CCSD(T)//ωB97X-D3(BJ) run on gas-phase dipolar dissociation e⁻ + Mo(CO)3 → Mo(CO)2⁻ + CO⁺ + e⁻ (remark: not checked against measurements) finished: reaction threshold energy from thermochemistry at 0 K = 15.09 eV
r²SCAN-D4//ωB97X-D3(BJ) run on gas-phase dissociative ionization e⁻ + Nb(NtBu)Cl2 → NbCl2 + NtBu⁺ (rearranged) + 2 e⁻ (remark: not checked against measurements) finished: reaction threshold energy from thermochemistry at 0 K = 11.19 eV
PBE0-D3(BJ)//ωB97X-D3(BJ) run on the gas-phase dissociative electron attachment e⁻ + Ni(PF3)2 → Ni(PF3) + PF3⁻ (remark: not checked against measurements) finished: reaction threshold energy from thermochemistry at 0 K = 1.89 eV
PBE0-D3(BJ)//ωB97X-D3(BJ) run on gas-phase dipolar dissociation e⁻ + BCl3(PH3) → BCl3⁻ + PH3⁺ + e⁻ (remark: not checked against measurements) finished: reaction threshold energy from thermochemistry at 0 K = 9.47 eV
PBE0-D3(BJ)//ωB97X-D3(BJ) run on gas-phase dissociative ionization e⁻ + BCl2(OPh) → BCl(OPh) + Cl⁺ + 2 e⁻ (remark: not checked against measurements) finished: reaction threshold energy from thermochemistry at 0 K = 18.04 eV
ωB97M-V//ωB97X-D3(BJ) run on gas-phase dissociative electron attachment e⁻ + C6H5Br → C6H4Br (SMILES Brc1[c]cccc1) + H⁻, parent molecule: bromobenzene (remark: not checked against measurements) finished: reaction threshold energy from thermochemistry at 0 K = 4.12 eV
PBE0-D3(BJ)//ωB97X-D3(BJ) run on gas-phase dissociative ionization e⁻ + MoCp(OH)2 → Mo(OH)2⁺ + Cp + 2 e⁻ (remark: not checked against measurements; a ground state's spin is unsure) finished: reaction threshold energy from thermochemistry at 0 K = 10.45 eV
CCSD(T)//ωB97X-D3(BJ) run on gas-phase dissociative ionization e⁻ + InMe2(O2CH) → InMe(O2CH) + CH3⁺ + 2 e⁻ (remark: not checked against measurements) finished: reaction threshold energy from thermochemistry at 0 K = 12.61 eV
ωB97M-V//ωB97X-D3(BJ) run on dissociative ionization of gaseous ZrCl3 into ZrCl2 + Cl⁺ + 2 e⁻ by electron impact (remark: not checked against measurements) finished: reaction threshold energy from thermochemistry at 0 K = 18.26 eV
ωB97M-V//ωB97X-D3(BJ) run on the gas-phase dissociative ionization e⁻ + LaCl2I → LaCl2 + I⁺ + 2 e⁻ (remark: not checked against measurements; includes a large, rough spin-orbit shift) finished: reaction threshold energy from thermochemistry at 0 K = 14.18 eV
PBE0-D3(BJ)//ωB97X-D3(BJ) run on gas-phase dipolar dissociation e⁻ + Ir(CO)(NO) → Ir(NO)⁻ + CO⁺ + e⁻ (remark: not checked against measurements) finished: reaction threshold energy from thermochemistry at 0 K = 15.23 eV
PBE0-D3(BJ)//ωB97X-D3(BJ) run on the gas-phase dissociative electron attachment e⁻ + SiF2(NEtMe) → SiF2 + NEtMe⁻ (remark: not checked against measurements) finished: reaction threshold energy from thermochemistry at 0 K = 1.60 eV
PBE0-D3(BJ)//ωB97X-D3(BJ) run on O atom elimination from GaOBr upon gas-phase electron capture to leave the GaBr⁻ anion (remark: not checked against measurements) finished: reaction threshold energy from thermochemistry at 0 K = 2.60 eV
B2GP-PLYP-D3(BJ)//ωB97X-D3(BJ) run on the gas-phase dissociative electron attachment e⁻ + MoMeF → MoF⁻ + CH3 (remark: not checked against measurements; a ground state's spin is unsure) finished: reaction threshold energy from thermochemistry at 0 K = 1.65 eV
r²SCAN-D4//ωB97X-D3(BJ) run on electron-impact cracking of ReO2F gas to ReO2⁺ + F + 2e⁻ (remark: not checked against measurements; a ground state's spin is unsure) finished: reaction threshold energy from thermochemistry at 0 K = 15.24 eV
PBE0-D3(BJ)//ωB97X-D3(BJ) run on reaction RuO2(OH)(g) + e⁻ → RuO2⁻(g) + OH(g) (remark: not checked against measurements) finished: reaction threshold energy from thermochemistry at 0 K = 0.97 eV
B2GP-PLYP-D3(BJ)//ωB97X-D3(BJ) run on gas-phase dissociative electron attachment e⁻ + GeCl2(NMe3) → GeCl(NMe3)⁻ (as loosely held pieces) + Cl (remark: not checked against measurements) finished: reaction threshold energy from thermochemistry at 0 K = 3.83 eV
CCSD(T)//ωB97X-D3(BJ) run on gas-phase dissociative ionization e⁻ + SiMe2(NEt2) → SiMe(NEt2) + CH3⁺ + 2 e⁻ (remark: not checked against measurements) finished: reaction threshold energy from thermochemistry at 0 K = 11.79 eV
B2GP-PLYP-D3(BJ)//ωB97X-D3(BJ) run on gas-phase dissociative ionization e⁻ + MoCl4(NEt2) → MoCl4⁺ + NEt2 + 2 e⁻ (remark: not checked against measurements) finished: reaction threshold energy from thermochemistry at 0 K = 10.80 eV
PBE0-D3(BJ)//ωB97X-D3(BJ) run on dissociation of an isolated ScCl2I molecule into ScClI and Cl⁻ upon capture of a free electron (remark: not checked against measurements) finished: reaction threshold energy from thermochemistry at 0 K = 1.58 eV
ωB97M-V//ωB97X-D3(BJ) run on gas-phase ion-pair formation e⁻ + AlMe2(StBu) → AlMe2⁺ + StBu⁻ + e⁻ (remark: not checked against measurements) finished: reaction threshold energy from thermochemistry at 0 K = 8.01 eV
r²SCAN-D4//ωB97X-D3(BJ) run on gas-phase dissociative ionization e⁻ + GeMe2(vinyl) → GeMe(vinyl) + CH3⁺ + 2 e⁻ (remark: not checked against measurements) finished: reaction threshold energy from thermochemistry at 0 K = 12.16 eV
r²SCAN-D4//ωB97X-D3(BJ) run on the gas-phase dissociative electron attachment e⁻ + GeMeBr3 → GeMeBr2⁻ + Br (remark: not checked against measurements) finished: reaction threshold energy from thermochemistry at 0 K = 0.45 eV
PBE0-D3(BJ)//ωB97X-D3(BJ) run on electron-impact cracking of AuCl2 gas to AuCl⁺ + Cl + 2e⁻ (remark: not checked against measurements) finished: reaction threshold energy from thermochemistry at 0 K = 12.92 eV
B2GP-PLYP-D3(BJ)//ωB97X-D3(BJ) run on gas-phase dissociative electron attachment e⁻ + HNiPr2 → NHiPr + iPr⁻, parent molecule: diisopropylamine (remark: not checked against measurements) finished: reaction threshold energy from thermochemistry at 0 K = 3.67 eV
ωB97M-V//ωB97X-D3(BJ) run on F atom elimination from ClO2F upon gas-phase electron capture to leave the ClO2⁻ anion (remark: not checked against measurements) finished: reaction threshold energy from thermochemistry at 0 K = 0.01 eV
PBE0-D3(BJ)//ωB97X-D3(BJ) run on process e⁻ + Ta(OH)3 → Ta(OH)2 + OH⁻ (dissociative attachment, gas phase) (remark: not checked against measurements; a ground state's spin is unsure) finished: reaction threshold energy from thermochemistry at 0 K = 3.59 eV
r²SCAN-D4//ωB97X-D3(BJ) run on the gas-phase ion-pair formation e⁻ + IrO2H → IrO2⁺ + H⁻ + e⁻ (remark: not checked against measurements) finished: reaction threshold energy from thermochemistry at 0 K = 13.40 eV
PBE0-D3(BJ)//ωB97X-D3(BJ) run on the gas-phase ion-pair formation e⁻ + P(vinyl) → P⁻ + C2H3⁺ + e⁻ (remark: not checked against measurements) finished: reaction threshold energy from thermochemistry at 0 K = 11.57 eV
B2GP-PLYP-D3(BJ)//ωB97X-D3(BJ) run on the gas-phase dissociative ionization e⁻ + Y(MeCp)3 → Y(MeCp)2⁺ + MeCp + 2 e⁻ (remark: not checked against measurements) finished: reaction threshold energy from thermochemistry at 0 K = 8.78 eV
ωB97M-V//ωB97X-D3(BJ) run on gas-phase dissociative electron attachment e⁻ + Ru(EtCp)Et → RuEt⁻ + EtCp (remark: not checked against measurements; spin-contaminated) finished: reaction threshold energy from thermochemistry at 0 K = 3.57 eV
B2GP-PLYP-D3(BJ)//ωB97X-D3(BJ) run on electron-impact cracking of CrBr3 gas to CrBr2⁺ + Br + 2e⁻ (remark: not checked against measurements; spin-contaminated) finished: reaction threshold energy from thermochemistry at 0 K = 11.58 eV